{"compound": "orthorhombic ordered Pb₂Zr₀.₅Ti₀.₅O₆", "space_group": "Cmmm", "method": "r2SCAN+rVV10", "cell volume per atom [A^3/atom]": 13}
{"compound": "triclinic Au₆Pd₁₇Ti₃Mg₂", "space_group": "P-1", "method": "r²SCAN", "cell volume per atom [A^3/atom]": 16}